Simulation summary

transition-state theory on HSE06-D3(BJ)//r²SCAN+rVV10 run on α-cristobalite SiO2(101) at a hydroxyl coverage of 4.9 nm⁻² (one OH per silanol Si), reaction Y-O-H* + ZrCl4 → Y-O-ZrCl3* + HCl (next cycle's ligand exchange; following O-H* + YCp3 → O-Y(C5H5)2* + CpH and then O-Y(C5H5)2* + H2O → O-Y(C5H5)(OH)* + CpH and then O-Y(C5H5)(OH)* + H2O → O-Y(OH)2* + CpH; the grafted Y is bonded to three O and one OH of the surface), 1.63 nm² cell (remark: r2SCAN+rVV10 missed its lab check on barriers; a surface group had already gained or lost an atom, unlike in the equation; the products lie above the transition state; the starting fragment isn't quite the equation's) finished: lg(k/s⁻¹) for passage over the barrier from the adsorbed state at 100 °C = -2.7, lg(k/s⁻¹) for passage over the barrier from the adsorbed state at 200 °C = 0.5, lg(k/s⁻¹) for passage over the barrier from the adsorbed state at 300 °C = 2.6, lg(k/s⁻¹) for passage over the barrier from the adsorbed state at 400 °C = 4.0